Calculated properties

Ti4CrCN4 (R3m), Pb substituting for Ti (site 2 of 4), 1 in 16; PBEsol+DMFT; largest lasting moment of a d shell in the paramagnet 2.414 μB; largest instantaneous moment of a d shell 2.760 μB